Computed values

## the gas-phase reaction Cr(C6H6)(CO)3 → Cr(CO)3 + C6H6
ωB97M(2)//PBE0-D3(BJ) results
remark: not checked against measurements; far from the other functionals; a ground state's spin is unsure
bond dissociation enthalpy at 298 K: 442.3 kJ/mol

## the gas-phase reaction AlMe3(AsH3) → AlMe3 + AsH3
PBE0-D3(BJ) results
remark: this method missed its lab check
bond dissociation enthalpy at 298 K: 36.6 kJ/mol
reaction entropy at 298 K and 1 bar: 140 J/(mol K)

## gas-phase reaction GaEt3(NH3) → GaEt3 + NH3
r2SCAN-D4//PBE0-D3(BJ) results
remark: this method missed its lab check
bond dissociation enthalpy at 298 K: 68.9 kJ/mol

## gas-phase reaction GeCl(OiPr)3 → Ge(OiPr)3 + Cl
ωB97M-V//PBE0-D3(BJ) results
bond dissociation enthalpy at 298 K: 410.9 kJ/mol
Gibbs energy of reaction at 298 K and 1 bar: 366 kJ/mol
Gibbs energy of reaction at 500 K and 1 bar: 335 kJ/mol
Gibbs energy of reaction at 700 K and 1 bar: 304 kJ/mol

## gas-phase reaction GeH3(NEt2) → GeH2(NEt2) + H
ωB97M-V//PBE0-D3(BJ) results
bond dissociation enthalpy at 298 K: 328.7 kJ/mol
Gibbs energy of reaction at 298 K and 1 bar: 294 kJ/mol
Gibbs energy of reaction at 500 K and 1 bar: 269 kJ/mol
Gibbs energy of reaction at 700 K and 1 bar: 244 kJ/mol

## gas-phase reaction Ti(NH2)3(NMe2) → Ti(NH2)2(NMe2) + NH2
ωB97M-V//PBE0-D3(BJ) results
remark: not checked against measurements
bond dissociation enthalpy at 298 K: 350.3 kJ/mol
Gibbs energy of reaction at 298 K and 1 bar: 303 kJ/mol
Gibbs energy of reaction at 500 K and 1 bar: 270 kJ/mol
Gibbs energy of reaction at 700 K and 1 bar: 239 kJ/mol

## the gas-phase reaction ZrCp2I2 → ZrCp2I + I
ωB97M(2)//PBE0-D3(BJ) results
remark: not checked against measurements
bond dissociation enthalpy at 298 K: 291.2 kJ/mol

## gas-phase reaction Rh(allyl)(CO)2 → Rh(allyl)(CO) + CO
CCSD(T)//PBE0-D3(BJ) results
remark: not checked against measurements
bond dissociation enthalpy at 298 K: 184.4 kJ/mol